| crystal | space group | system | method | remark | result |
|---|---|---|---|---|---|
| alpha-quartz silica | - | Mg_Si defect, 1 in 9 | HSE06 hybrid DFT | - | average distance from the impurity site to the 4 nearest atoms 1.911 Å; ΔV_atom/V_atom 7.388 % |
| zinc-blende InSb | F-43m | Bi substituting for Sb, 1 in 16 | r2SCAN meta-GGA | - | average distance from the impurity site to the 4 nearest atoms 2.902 Å |
| Cd2Zn4SeTe5 | P1 | Sb_Zn defect (site 1 of 4), 1 in 8 | r2SCAN meta-GGA | doubtful: a label or description may not fit the structure that was computed | average distance from the impurity site to the 4 nearest atoms 2.981 Å |
| CdZn3STe3 | Pmm2 | Sb_Te defect (next to 2 Cd and 2 Zn), 1 in 12 | r2SCAN meta-GGA | doubtful: the k-mesh, or the interpolation on it, may be too coarse | average distance from the impurity site to the 4 nearest atoms 2.696 Å |